[r2SCAN+rVV10] Cu2ZnSnSe3Te in Cm, P substituting for Te, 1 in 4: electronic DOS in a window of about ±0.4 eV centered on the Fermi energy = 0.278 states/eV per atom
[HSE06] hexagonal InZr4C2Se in P-6m2, neutral indium vacancy, 32-atom cell, chemical potentials of the pure elements (remark: doubtful: it includes the strain energy of another functional's geometry): formation enthalpy = 3.00 eV
[r²SCAN] orthorhombic GaIn3P4 in I212121, zinc-for-indium substitution (site 3 of 3), 1-in-12 replacement: a = 5.737 Å, b lattice parameter = 5.756 Å, unit-cell parameter c = 23.13 Å, doped-site bond distance d_avg, averaged over the 4 nearest neighbours = 2.389 Å, ΔV_atom/V_atom = -1.659 %
[GAM] Mo2Ir5Pt in Amm2, Ti substituting for Mo (site 2 of 2), 1 in 8 (remark: doubtful: it includes the strain energy of another functional's geometry): ΔE_sub = -1.69 eV
[M06-SX] tetragonal MnCuCs2Cl6 in I4/mmm (remark: doubtful): net magnetization = 0.40 μ_B/atom
[LAK] Ca2PF in Pmmn, (010) surface, 8.5 Å film: E_vac − E_CBM = 1.90 eV
[HSE06] FePt2, (10-10) film, about 13 Å thick: calculated band gap = 0.00 eV
[r²SCAN] Hf5ZrAl2C2 in Amm2: density = 10.11 g/cm³, nearest-neighbor distance averaged over all atoms = 2.401 Å, a = 9.053 Å, b lattice parameter = 3.355 Å, unit-cell parameter c = 11.48 Å, Zr–neighbour distance averaged over the 2 closest atoms = 2.334 Å